crystal & space group & case & theory & result \\
\hline
MgFePt2 & P4/mmm & +0.5% biaxial strain in the (001) plane & hybrid DFT (HSE06) & density of electronic states g(E) within roughly 0.2 eV on either side of the Fermi level 0.232 states/eV per atom; spin polarisation near the Fermi level -26.73 %; maximum site-projected spin moment 3.705 μB; energy difference ΔE with respect to the unstrained lattice 0.556 meV/atom; average in-plane normal stress (+ tensile, − compressive) 0.890 GPa \\
In4LaY & F-43m & - & HSEsol & density of electronic states g(E) within roughly 0.2 eV on either side of the Fermi level 0.391 states/eV per atom \\
La$_3$Zn$_2$Ge & Cmmm & - & BEEF-vdW & density of electronic states g(E) within roughly 0.2 eV on either side of the Fermi level 0.938 states/eV per atom \\
W$_2$AlRh & Pmm2 & - & DFT (LDA) & density of electronic states g(E) within roughly 0.2 eV on either side of the Fermi level 0.537 states/eV per atom; average band velocity magnitude at E$_F$ 4.090 10⁵ m/s \\
Si$_7$C & Cm & - & DFT-PBEsol & density of electronic states g(E) within roughly 0.2 eV on either side of the Fermi level 0.108 states/eV per atom \\
LaIr$_2$B$_2$N & I4/mmm & uniaxially strained by -0.8% along [001] & DFT (LDA) & density of electronic states g(E) within roughly 0.2 eV on either side of the Fermi level 0.177 states/eV per atom; energy difference ΔE with respect to the unstrained lattice 0.642 meV/atom; uniaxial stress (+ tensile, − compressive) -1.969 GPa \\
RuGe & R-3m & - & r2SCAN+SOC & density of electronic states g(E) within roughly 0.2 eV on either side of the Fermi level 1.186 states/eV per atom; average band velocity magnitude at E$_F$ 2.808 10⁵ m/s \\
TiPt4Al & Cmmm & - & DFT-PBEsol & density of electronic states g(E) within roughly 0.2 eV on either side of the Fermi level 0.441 states/eV per atom \\
ZrRuAu2 & P4/mmm & - & DFT (r2SCAN) & density of electronic states g(E) within roughly 0.2 eV on either side of the Fermi level 0.168 states/eV per atom; average band velocity magnitude at E$_F$ 4.148 10⁵ m/s; unscreened plasma energy averaged over polarisation directions 2.557 eV; ħω_p,ab 2.515 eV; unscreened plasma frequency along c 2.639 eV; direction-averaged resistivity scaling figure of merit (ρ$_{0λ}$) 45.29 10⁻¹⁶ Ω m² \\
YTiN$_2$ & R$\bar{3}$m & - & r2SCAN+D3(BJ)-ATM & density of electronic states g(E) within roughly 0.2 eV on either side of the Fermi level 0.319 states/eV per atom; average band velocity magnitude at E$_F$ 5.889 10⁵ m/s \\
Ta2WRu & Fm-3m & - & DFT-PBEsol & density of electronic states g(E) within roughly 0.2 eV on either side of the Fermi level 0.418 states/eV per atom; average band velocity magnitude at E$_F$ 3.742 10⁵ m/s \\
VMoN & P4/nmm & - & SG4 & density of electronic states g(E) within roughly 0.2 eV on either side of the Fermi level 0.551 states/eV per atom \\